Calculated properties

compound & space group & theory & VB1–VB2 splitting [eV] \\
\hline
La$_{3}$GaO$_{6}$ & Cmc2$_{1}$, orthorhombic & r2SCAN & 0.01 \\
RhZr$_{6}$Br$_{15}$ & Im-3m, cubic & r2SCAN+rVV10 & 0.00 \\
Rb$_{2}$Li$_{3}$AlO$_{4}$ & Ibam, orthorhombic & r2SCAN & 0.26 \\
Ag$_{9}$GaS$_{6}$ & P1, triclinic & r2SCAN & 0.02 \\